{"formula": "ordered In0.25Ga0.75Se0.5S0.5", "sg": "P3m1, no. 156", "case": "V(S)^× center (next to 3 In), supercell size: 32 atoms, reference: pure elements", "xc": "MACE-MPA-0 (machine-learned potential)", "remark": "doubtful: it includes the strain energy of another functional's geometry", "formation energy [eV]": 1.81}
{"formula": "Sc5Si3", "sg": "P63/mcm", "xc": "TPSS", "density of states within about 0.4 eV of the Fermi level [states/eV per atom]": 0.657}
{"formula": "ordered Sn1.5Ge0.5NBr", "case": "atomically thin sheet", "xc": "SCAN", "remark": "doubtful", "electron affinity [eV]": 4.74}
{"formula": "Se", "sg": "P3_121, no. 152", "case": "V(Se)^× center, 27-atom simulation cell", "xc": "PBEsol", "mean outward shift of the defect site's first shell of neighbours [Å]": -0.050, "largest shift of a host atom [Å]": 0.176}
{"formula": "chalcopyrite BeSiAs2", "xc": "PET-OMat-S (machine-learned potential)", "shear modulus (Hill average) [GPa]": 55.12, "Young's modulus (Hill average) [GPa]": 133.3, "elastic constant C11 [GPa]": 128.6, "elastic constant C12 [GPa]": 49.80, "elastic constant C13 [GPa]": 49.66, "elastic constant C33 [GPa]": 131.7}
{"formula": "Zn3F2Br4", "sg": "I4/mmm, no. 139", "xc": "PET-MAD-S 1.6 (machine-learned potential)", "formation energy [eV per atom]": -1.44}
{"formula": "ordered GaTe0.5Se0.5", "sg": "R3m, no. 160", "case": "atomically thin sheet, N = 3 layers", "xc": "PBE+D3", "remark": "doubtful", "electron affinity [eV]": 3.63}
{"formula": "Bi2InSbS2Te4", "case": "Pb(Bi) center (site 2 of 2) in a sheet, 1 in every 4 substituted", "xc": "r2SCAN", "remark": "doubtful", "theoretical widest gap near the Fermi level [eV]": 0.893}